Computed values

Q: What does HSE06-D3(BJ)//r2SCAN+rVV10 give for the reaction Hf(HCOO)* + 3 F* → Hf vacancy + HfF3(HCOO)(g) at a top Hf atom (originally bonded to 6 F) on amorphous-state HfF<sub>4</sub> (A = 1.39 nm² per surface cell) (remark: not checked against measurements; one site of one small amorphous model)?
A: The desorption energy of the etch product is 3.25 eV.

Task: estimate the rev-vdW-DF2 result for AlCp adsorbed on Al-terminated θ-CuAl2(001) precovered with 10.9 Al per nm² (lateral cell area: 1.46 nm²) (remark: this method missed its lab check on clean surfaces).
Answer: formation energy (against AlCp(g)) -1.71 eV

Q: What does DFT-HSE06 give for a Mn-for-Al substitution in indium aluminum nitride (InAl<sub>7</sub>N<sub>8</sub>) (space group Cm) (ordered alloy, 4-fold N-coordinated 4b site, mean host bond length 1.90 Å, pure-element chemical potentials) (remark: a hybrid suits this metal reservoir poorly; not checked against measurements)?
A: The formation energy with Fermi level in mid gap is 2.59 eV, the most stable charge with Fermi level in mid gap is -1 e, the formation energy with Fermi level at valence band top (charge +2) is 1.16 eV, the formation energy with Fermi level at valence band top (charge +1) is 1.60 eV, the formation energy with Fermi level at valence band top (charge 0) is 2.67 eV and the formation energy with Fermi level at valence band top (charge -1) is 4.86 eV.

Task: estimate the optB88-vdW//rev-vdW-DF2 result for CH<sub>2</sub> on Ru(0001) in the presence of preadsorbed EtCp (1.9 ligands/nm²) (lateral cell area: 1.59 nm²) (remark: the same calculation in rev-vdW-DF2 missed its lab check on clean surfaces; the clean surface's cell may differ in width).
Answer: change in adsorption energy from the clean surface (positive if weaker) 0.09 eV